Simulation summary

Within RPBE, AuLi (space group P6₃/mmc) (remark: doubtful) is found to have a mean Fermi speed of 8.090 10⁵ m/s.
α-Ta₂C (space group P3̄m1) ((0001) in-plane biaxial strain of -2.4%) was studied in GGA-PBEsol (remark: doubtful), where its mean Fermi speed equals 3.961 10⁵ m/s.
TiTaAl₂ (space group P4/mmm) was studied in r²SCAN (remark: doubtful), where its mean Fermi speed equals 4.137 10⁵ m/s.
Within LDA, Ru₂GeHf (space group P4/mmm) is found to have a mean Fermi speed of 2.822 10⁵ m/s.
Within r²SCAN, hcp Y (remark: doubtful) is found to have a mean Fermi speed of 2.826 10⁵ m/s.
Within BLYP, NbC (space group P6₃/mmc) (remark: doubtful) is found to have a mean Fermi speed of 4.016 10⁵ m/s.
LaBi₃ (space group Pm3̄m) was studied in LDA (remark: doubtful), where its mean Fermi speed equals 8.199 10⁵ m/s.
Ag was studied in PBE+SOC, where its mean Fermi speed equals 14.19 10⁵ m/s.
Within r²SCAN+rVV10, LuIn3 (space group Pm-3m) (remark: doubtful) is found to have a mean Fermi speed of 7.378 10⁵ m/s.
RhIn₃ (space group Pm3̄m) was studied in GGA-PBE, where its mean Fermi speed equals 4.779 10⁵ m/s.
Within revPBE, hexagonal close-packed Re ((0001) in-plane biaxial strain of -2.4%) (remark: doubtful) is found to have a mean Fermi speed of 5.928 10⁵ m/s.
WMo₃ (space group P4/mmm) was studied in revPBE, where its mean Fermi speed equals 4.877 10⁵ m/s.
HfSeTe (space group R3m) was studied in PBE+D3(BJ), where its mean Fermi speed equals 2.363 10⁵ m/s.
Within r²SCAN, B2 CoAl (uniaxial strain ∥ [001]: -1%) (remark: doubtful) is found to have a mean Fermi speed of 2.943 10⁵ m/s.
Within PBE+SOC, ZnIn₂ (space group Fm3̄m) (constrained to the AuIn₂ lattice) (remark: doubtful) is found to have a mean Fermi speed of 13.04 10⁵ m/s.
AuCu3-type YSn₃ (space group Pm3̄m) was studied in GGA-PBE, where its mean Fermi speed equals 6.927 10⁵ m/s.